* CNa2SeZn2 in P4mm, +1.5% uniaxial strain along [110]: HSE06@PBE calculated electronic band gap 1.16 eV